Calculated properties

compound, space group, system, method, remark, result
HfTiNi₂, #11, "(100) surface plane, 9.5 Å slab", r²SCAN+rVV10, -, D(E) averaged from about 0.2 eV below to about 0.2 eV above EF 0.652 states/eV per atom
Ba₄TeSe₃, #229, -, RPA@r²SCAN, -, formation enthalpy -2.11 eV atom⁻¹
Ba₈V₇O₂₂, #166, "molybdenum-on-vanadium substitution (site 4 of 4), 1 of 7 replaced", DFT (PBEsol), -, D(E) averaged from about 0.4 eV below to about 0.4 eV above EF 0.413 states/eV per atom; spin polarisation near the Fermi level 46.50 %; net spin magnetization integrated over the cell 5.999 Bohr magnetons; highest spin moment of any atom 1.419 Bohr magnetons
Mg₃Y₃Pt₂Cu, #157, "neutral platinum vacancy, 27-atom cell, μi = μi(pure element)", HSE06 hybrid DFT, doubtful: it includes the strain energy of another functional's geometry, energy of formation 3.11 eV
Na₈SbSe₇, #187, small pair separation, HSE06 hybrid DFT, -, calculated HOMO-LUMO energy gap ΔEHL 0.489 eV; net spin magnetization integrated over the cell 2 Bohr magnetons; highest spin moment of any atom 0.500 Bohr magnetons
Nb₅V, #12, "(010) surface plane, 20.4 Å slab", HSE12s, -, D(E) averaged from about 0.2 eV below to about 0.2 eV above EF 1.188 states/eV per atom
NaHf₂N₃, #164, -, r2SCAN meta-GGA, -, lattice parameter along the a axis 3.238 Å; unit-cell parameter c 8.315 Å
MgPd2Zn5, C2/m, -, HSE12s+SOC, doubtful, D(E) averaged from about 0.4 eV below to about 0.4 eV above EF 0.232 states/eV per atom
GeBiGaTe₄, #160, "atomically thin sheet, 2L", r²SCAN+rVV10, -, D(E) averaged from about 0.2 eV below to about 0.2 eV above EF 0.194 states/eV per atom
In₂Ga₂SSe₃, #1, "neutral selenium vacancy (site 4 of 6), 32-atom cell, μi = μi(pure element)", rVV10, -, energy of formation 2.09 eV
Pt₂NiAl₃, #115, "palladium-on-platinum substitution, 1 of 8 replaced", r2SCAN meta-GGA, -, lattice parameter along the a axis 4.067 Å; unit-cell parameter c 5.967 Å; average bond length at the dopant site (8 nearest neighbors) 2.526 Å; change in average atomic volume -0.066 %
tetragonal lanthanum vanadate, -, "calcium-on-lanthanum substitution, 1 of 6 replaced", r²SCAN+rVV10, -, substitutional energy 4.68 eV
Mg₂Rh, #63, "neutral magnesium vacancy (12-fold site), 36 atoms per supercell", HSE12, -, D(E) averaged from about 0.4 eV below to about 0.4 eV above EF 0.221 states/eV per atom
Hf₃Zr₂Se₆Te₄, #156, "neutral selenium on the tellurium site (site 1 of 4), 45-atom cell, μi = μi(pure element)", HSE06+D3(BJ), doubtful: it includes the strain energy of another functional's geometry, energy of formation -0.73 eV
CuAu₃, #194, -, BEEF-vdW, -, D(E) averaged from about 0.4 eV below to about 0.4 eV above EF 0.284 states/eV per atom
Mg₄ZnSTeSe₃, #1, -, DFT-LDA, doubtful: it includes the strain energy of another functional's geometry, formation enthalpy -1.07 eV atom⁻¹
TiRu₂NiAl₂, #99, "tin-on-aluminum substitution (next to 5 Al, 4 Ni, 4 Ru and 1 Ti), 1 of 8 replaced", r2SCAN meta-GGA, -, substitutional energy 1.26 eV
SrZn₁₁, #141, "gold-on-zinc substitution (site 1 of 3), 1 of 22 replaced", r2SCAN meta-GGA, -, D(E) averaged from about 0.4 eV below to about 0.4 eV above EF 0.196 states/eV per atom
RbInP, #12, "(010) surface plane, 8.3 Å slab", HSE06 hybrid DFT, -, EA 1.73 eV
Ta₂Sn₃S₂Se₈, #156, "neutral selenium vacancy (site 3 of 8), 45 atoms per supercell", SCAN+rVV10, "doubtful: the cells may differ in a second way, such as a distortion that only some of them made, so their differences needn't come from the stated change", D(E) averaged from about 0.4 eV below to about 0.4 eV above EF 0.218 states/eV per atom
AgCN₄H₄, #2, "neutral interstitial hydrogen, 40 atoms per supercell", rVV10, -, net spin magnetization integrated over the cell 1 Bohr magnetons
Ta₃MnRu₂, #123, -, DFT (PBEsol), without LO-TO splitting, top zone-centre optical mode 257 cm-1
Na2CdBr3Cl, Amm2, -, r2SCAN meta-GGA, -, calculated band gap 3.84 eV
Pt₃Ag, #166, "(112̄0) surface plane, 8.3 Å slab", HISS, -, work function 4.85 eV